the reaction CH3C* + O* → CH2C* + OH* on Ir(100); harmonic transition-state theory on optB88-vdW//rev-vdW-DF2 (remark: the same calculation in rev-vdW-DF2 missed its lab check on barriers); log10 of the forward reaction rate per site in s⁻¹ at unit coverages and 200 °C 3.4; log10 of the forward reaction rate per site in s⁻¹ at unit coverages and 300 °C 4.8; log10 of the forward reaction rate per site in s⁻¹ at unit coverages and 400 °C 5.9; log10 of the site-normalized backward rate constant in s⁻¹ at unit coverages, 300 °C 6.7